Calculations on cubic CoSi2 (Fm-3m, No. 225) (fluorite structure, (111)[11-2] shear, other stress components relaxed) with r²SCAN (remark: not checked against measurements; approximate; only a few wavevectors were tested) yield an elastic-instability-limited theoretical strength (true stress) of 16.6 GPa and an engineering shear strain at which the crystal first becomes unstable of 20.2 %.
Calculations on tetragonal NbAl3 (I4/mmm, No. 139) (D0₂₂, ideal shear in the (001)[010] system, relaxed (other stresses zero)) with r²SCAN (remark: not checked against measurements; approximate; only a few wavevectors were tested) yield a true stress at the onset of the first instability (soft phonon mode) of 20.0 GPa and an engineering shear strain at which the crystal first becomes unstable of 24.1 %.
With r²SCAN, we obtain for TaC (Fm-3m) (in shear on (001) along [110], other stresses relaxed) (remark: not checked against measurements; approximate; only a few wavevectors were tested) a true stress at the onset of the first instability (soft phonon mode) of 33.0 GPa and an engineering shear strain at which the crystal first becomes unstable of 19.3 %.
Calculations on cubic NiSi2 (Fm-3m, No. 225) (fluorite structure, uniaxial tension along [100], all other stress components relaxed) with r²SCAN (remark: not checked against measurements; approximate; only a few wavevectors were tested) yield an elastic-instability-limited theoretical strength (true stress) of 26.7 GPa and a tensile engineering strain at first instability of 37.7 %.